First-principles data

formula	symmetry	system	method	result	observed
LaCo4Al3	R-3m	on the lattice of LaPt4Al3	r²SCAN	calculated band gap 0.00 eV	-
ZnMoN2	P63/mmc	+1.5% biaxial strain in the (10-10) plane, other dimensions held	TM	E_strained − E_unstrained 7.328 meV atom⁻¹; average in-plane stress (σxx + σyy)/2 (tensile > 0) 8.583 GPa	-
In4NPAs2	P-42m	-	GFN1-xTB (tight binding)	C11 78.18 GPa; C12 52.53 GPa; C13 50.47 GPa; C33 77.83 GPa; C44 -7.84 GPa	-
zinc tungstate (ZnWO4)	C2/c	-	vdW-DF-cx	E_form -2.17 eV per atom	ZnWO4 (P2/c): formation enthalpy = -293 kcal/mol (298 K)